DFT results

With rev-vdW-DF2, we obtain for Sn4AsF4Cl (Cm) (at 6 GPa) a unit-cell edge length a of 8.792 angstrom, a b of 7.258 angstrom, a lattice parameter c of 5.616 angstrom, a crystal density of 6.131 g/cc, an average nearest-neighbor distance ⟨d_NN⟩ of 2.325 angstrom and a shortest As–neighbor distance in the first coordination shell of 2.718 angstrom.

With GW (G0W0 from PBE), we obtain for galena (PbS) (Fm-3m) (+3.6% shear strain between [001] and [110]) a computed E_gap of 0.54 eV. When unstrained PbS (galena, Fm-3m) is measured, the band gap is 0.4 eV.

With DFT-PBEsol, we obtain for silicon dioxide (Cc) (-3% uniaxial strain along [100]) (remark: doubtful) a reciprocal of the direction-averaged inverse hole effective mass of 2.181 mₑ.

With DFT-r2SCAN, we obtain for Hf3Mo3Sn2 (R32) an electronic DOS in a window of about ±0.2 eV centered on the Fermi energy of 0.910 states/eV per atom.

Calculations on PbSrHf2O6 (P4/mmm) with DFT-PBE (remark: doubtful) yield a reciprocal of the direction-averaged inverse hole effective mass of 1.496 mₑ.

With DFT (LDA), we obtain for a sheet of Hg6Si2O7 a CBM depth below vacuum of 2.87 eV.

Calculations on Ga3Al3N5P (P3m1) with PET-OMat-S (machine-learned potential) yield a volume of 12.4 Å³/atom.

Calculations on HfSnS4 (P2/m) with DFT-HSE06 (remark: doubtful: the step to a band edge, which was taken from another method's bands, may not hold here) yield a computed direct band gap of 1.476 eV.

With BLYP, we obtain for rock-salt HfN (Fm-3m) an electronic DOS in a window of about ±0.2 eV centered on the Fermi energy of 0.326 states/eV per atom and an average v_F of 10.31 10⁵ m/s.

With DFT-PBEsol, we obtain for Be3ZnO4 (I-42m) (+1% biaxial strain in the (001) plane) a lowest optical-branch frequency at the BZ center (negative for an imaginary mode) of 245.9 cm⁻¹, an average ε_∞ of 3.487, a directionally averaged long-wavelength refractive index of 1.867 and a birefringence (n_e − n_o) of -0.008.

Calculations on Ba2PbSnO6 (Fm-3m) with DFT-PBEsol (remark: without LO-TO splitting) yield a highest-frequency Γ mode without LO–TO splitting of 708 cm⁻¹.

With PET-OMat-S (machine-learned potential), we obtain for Mn3Fe3Ga2 (C2/m) (+2.4% biaxial strain in the (010) plane) a volume of 12.4 Å³/atom.